## monoclinic Sc3InAl4N8 (scandium indium aluminum nitride) (No. 6)
r²SCAN+rVV10 results
calculated widest DOS gap near the Fermi level EF: 3.223 eV
calculated gap between the highest occupied and lowest unoccupied levels: 3.223 eV

## Cu2CdSiS4 (Pmn21), Zn substituting for Cd, 1 in 4
HSE06 results
calculated widest DOS gap near the Fermi level EF: 2.406 eV
calculated gap between the highest occupied and lowest unoccupied levels: 2.406 eV
experiment: undoped Cu2CdSiS4 (wurtz-stannite, Pmn21): band gap 2.45 eV (300 K, indirect)

## Zn2NI (Pnma), Br substituting for I, 1 in 8
r²SCAN+D3(BJ) results
calculated widest DOS gap near the Fermi level EF: 2.259 eV
calculated gap between the highest occupied and lowest unoccupied levels: 2.259 eV

## rhombohedral BaSrBiAt (No. 160), K-on-Sr substitution (K(Sr)), 1 out of 7
r2SCAN results
calculated widest DOS gap near the Fermi level EF: 1.209 eV
calculated gap between the highest occupied and lowest unoccupied levels: 0.000 eV

## trigonal MgCdZnSe3 (magnesium cadmium zinc selenide) (No. 156), I-on-Se substitution (I(Se)) (next to 1 Cd and 3 Mg), 1 out of 12
HSE06 results
calculated widest DOS gap near the Fermi level EF: 1.753 eV
calculated gap between the highest occupied and lowest unoccupied levels: 0.000 eV

## ε-molybdenum trioxide, Zn-on-Mo substitution (Zn(Mo)), dopant: Zn, 12.5%
HSE06 results
remark: doubtful
calculated widest DOS gap near the Fermi level EF: 1.538 eV
experiment: undoped MoO3 (α, orthorhombic): band gap 3.0 eV (bulk, approximate value)

## chalcopyrite cadmium silicon arsenide, Pd-on-Cd substitution (Pd(Cd)), 1 out of 10
r2SCAN results
remark: doubtful
calculated widest DOS gap near the Fermi level EF: 0.593 eV
experiment: undoped CdSiAs2 (chalcopyrite, I-42d): band gap 1.55 eV (at Γ)

## CsFeMo2O8 (P-3m1), neutral Mo vacancy, 36-atom cell
HSE06 results
remark: not the ground state; doubtful
calculated widest DOS gap near the Fermi level EF: 2.922 eV